Crystal, Space group, System, Method, Remark, Result
PdCaAs2, "Cmcm, #63", "(001) facet, 9.3 Å thick", HSE03, -, computed band gap 0.00 eV
Sn3Ge3Si, "Imm2, #44", -, rev-vdW-DF2, -, density of states within about 0.4 eV of the Fermi level 0.081 states/eV per atom
Zn2Ni2Ge, -, "(10-10) film, approximately 14 Å thick, indexed in the ordered unit cell, with Co on the outermost Ni sites", GGA-PBEsol, -, mean distance to the nearest neighbour 2.376 Å; height between the outermost atoms 12.27 Å; distance from a replaced site to the nearest atom of the rest of the film 2.232 Å
SnTi3, "Pm-3m, #221", "zinc-on-tin substitution, dopant: Zn, 12.5%", HSE, -, density of states within about 0.4 eV of the Fermi level 0.908 states/eV per atom
BiCa4Te2I, "I4/mmm, #139", "(100) facet, 15.8 Å thick", LDA, -, computed band gap 1.12 eV
AlCo2Mn, "Fm-3m, #225", "copper-on-cobalt substitution, 1 out of 16", r²SCAN, -, density of states within about 0.4 eV of the Fermi level 0.582 states/eV per atom; spin polarisation near the Fermi level 27.59 %; net spin moment of the cell 34.58 μB; largest spin moment on one atom 3.033 μB
pyrite-type MgTe2, -, "(110) facet, 7.4 Å thick", PET-OMat-S (machine-learned potential), -, surface energy 0.40 J/m2
Cd2Dy, "P6/mmm, #191", "(11-20) facet, 4.9 Å thick", r²SCAN, -, work function 3.58 eV
Ag4Au5Pt, "P4/mmm, #123", -, r²SCAN, -, formation energy -0.06 eV/atom
ZrTi4N2, R-3m, "Fe substituting for Ti (site 2 of 2), 1 in 16", LDA, -, density of states within about 0.4 eV of the Fermi level 0.925 states/eV per atom; spin polarisation near the Fermi level -3.82 %; net spin moment of the cell 1.378 μB; largest spin moment on one atom 1.923 μB
AlCl3, R-3, "sheet, 3 layers", r2SCAN+rVV10, -, mean electron effective mass 1.30 m_e
Sn3Si5CGe7, "Cm, #8", "neutral vacant silicon site (site 3 of 5), 48-atom supercell", HSEsol, -, density of states within about 0.4 eV of the Fermi level 0.133 states/eV per atom
Rb3CsTe2Cl8Br4, "P-4m2, #115", -, HSE, -, energy of mixing from Cs2TeCl4Br2 and Rb2TeCl4Br2 in the I4/mmm structure 0.757 meV/atom
SnPdNi5Sr2, "Cm, #8", -, r²SCAN, -, transverse speed of sound in a polycrystal 1.904 km/s; elastic Debye temperature 245.9 K
IrLiF6, "R-3, #148", -, HSE, -, largest spin moment on one atom 1.390 μB
BiTa10Sb, "C2/m, #12", -, r²SCAN, -, density 15.87 g/cm³; mean distance to the nearest neighbour 2.861 Å; lattice constant a 9.263 Å; lattice constant b 7.058 Å; lattice constant c 7.126 Å; β of the conventional cell 106.0 °
Co4Rh, "P-6m2, #187", -, GGA-PBEsol, -, formation energy 0.06 eV/atom
SnPdBa, "P213, #198", "neutral interstitial hydrogen, 24-atom supercell", HSE, -, density of states within about 0.4 eV of the Fermi level 0.321 states/eV per atom
ScLuO3, "P63/mmc, #194", "(11-20) facet, 3.5 Å thick", r²SCAN, -, electron affinity 2.03 eV
Al2GaSc3N6, "P-3m1, #164", "neutral aluminum antisite on the gallium site, vs. pure elements, 48 atoms/cell", HSE, doubtful: it includes the strain energy of another functional's geometry, formation energy -2.31 eV
Hf2TiTe6, R-3, -, BEEF-vdW, -, density of states within about 0.4 eV of the Fermi level 0.410 states/eV per atom
Au4Ag3Sn2, C2/m, "(110) surface, 7.7 Å film", MS1, -, work function 4.53 eV
Ir4Mn, "I4/m, #87", "(110) facet, 8.5 Å thick", HISS, not the ground state, density of states within about 0.2 eV of the Fermi level 0.376 states/eV per atom; spin polarisation near the Fermi level -0.29 %; largest spin moment on one atom 4.220 μB
Fe8Cr4Mg4B15C, "Fmm2, #42", -, GGA-PBEsol, -, density of states within about 0.4 eV of the Fermi level 0.499 states/eV per atom; spin polarisation near the Fermi level -4.66 %; largest spin moment on one atom 1.096 μB
FeLa2LiO6, "R-3, #148", "silicon-on-lithium substitution, 1 out of 4", HSE, not the ground state, computed widest gap near the Fermi level 2.640 eV; computed gap between filled and empty levels 2.640 eV; net spin moment of the cell 15 μB; largest spin moment on one atom 3.357 μB
ordered Hf0.2Zr0.8Se2, "C2/m, #12", "neutral vacant selenium site (site 3 of 5), 30-atom supercell", rVV10, -, computed widest gap near the Fermi level 0.506 eV; computed gap between filled and empty levels 0.000 eV
Al5Ag, "P3m1, #156", "neutral vacant aluminum site (site 2 of 10), Al-rich case, periodic cell with 48 atoms", LDA, doubtful: it includes the strain energy of another functional's geometry, formation energy 0.54 eV
Bi2Sc4O, "I4/mmm, #139", -, MACE-MPA-0 (machine-learned potential), -, formation energy -1.26 eV/atom
FeC6Sn2N6, "P-3, #147", -, PBEsol+DMFT, -, largest lasting moment of a d shell in the paramagnet 0.030 μB; largest instantaneous moment of a d shell 1.436 μB
Ni3Fe2Mn2, "I4mm, #107", -, MACE-MPA-0 (machine-learned potential), -, bulk modulus 131 GPa
IrO3, R-3c, "(11-20) surface, 9.6 Å film", HSE, -, work function 7.00 eV
Al5Ti2, "C2/m, #12", "(100) facet, 5.7 Å thick", LDA, -, density of states within about 0.2 eV of the Fermi level 1.284 states/eV per atom